Computed values

| compound | space group | system | functional | remark | lattice thermal conductivity reduction at 300 K [%] | thermal resistivity increment ΔW (300 K) [m K/kW] |
|---|---|---|---|---|---|---|
| 3C-SiC | F-43m | Rh on Si's site, charge +1, no free-carrier scattering, 1e20 defects/cm³ | r2SCAN + T-matrix and Boltzmann transport | this method missed its lab check on dopants that give free carriers; the defect's scattering is probably a little low; may not be converged in the phonon mesh | 57 | 2.6 |